DFT results

## gas-phase DEA reaction WF₂Cl₂ + e⁻ → WF₂Cl + Cl⁻
ωB97M-V//ωB97X-D3(BJ) results
remark: not checked against measurements
thermochemical threshold energy at 0 K: 0.15 eV

## gas-phase DEA channel InCl₃(AsH₃) + e⁻ → InCl₃⁻ + AsH₃
ωB97M-V//ωB97X-D3(BJ) results
remark: not checked against measurements
thermochemical threshold energy at 0 K: -1.86 eV